Q: What does hybrid DFT (HSE06) give for CaInO2Br (space group C2/m)?
A: The volume is 19.1 Å³ per atom.

Q: What does MACE-MPA-0 (machine-learned potential) give for AuInS2 (space group P42/m)?
A: The volume is 33.5 Å³ per atom.

Task: estimate the WC result for CsH2I (space group Pmmn) (+0.8% (001) biaxial strain).
Answer: volume 30.2 Å³ per atom

Task: estimate the DFT (r2SCAN) result for CuV2O6 (space group P-1).
Answer: volume 12.3 Å³ per atom

Task: estimate the TPSS result for TaAu (space group P4/mmm).
Answer: volume 17.3 Å³ per atom

Q: What does Hartree-Fock give for ordered Hg0.4Zn0.6Se0.8Te0.2 (space group R3m) (+0.5% (0001) biaxial strain)?
A: The volume is 29.2 Å³ per atom.

Task: estimate the rVV10 result for HfZrSe2Te2 (space group C2/m) (-1.6% biaxial strain in the (100) plane).
Answer: volume 28.4 Å³ per atom

Task: estimate the DFT (r2SCAN) result for LiHgBiF6 (space group P3) ([0001] axis strained uniaxially by +0.5%).
Answer: volume 12.2 Å³ per atom

Task: estimate the DFT (r2SCAN) result for Nb5Mn (space group Cmmm).
Answer: volume 16.7 Å³ per atom

Task: estimate the SevenNet-l3i5 (machine-learned potential) result for Mo2Zn (space group P-3m1).
Answer: volume 15.4 Å³ per atom

Task: estimate the DFT (PBEsol) result for Cr3N2 (space group R-3m).
Answer: volume 8.6 Å³ per atom

Q: What does DFT (PBEsol) give for W4Ru (space group I4/m)?
A: The volume is 15.3 Å³ per atom.

Task: estimate the DFT (PBEsol) result for CaLa2InO (space group P4/mmm).
Answer: volume 24.4 Å³ per atom

Q: What does HSE06+D3(BJ) give for YFAt2 (space group Cm)?
A: The volume is 28.1 Å³ per atom.

Q: What does MS1 give for KTlH2Cl4 (space group I422)?
A: The volume is 25.2 Å³ per atom.

Task: estimate the hybrid DFT (HSE06) result for ZnHg5Se4Te2 (space group P3m1).
Answer: volume 30.5 Å³ per atom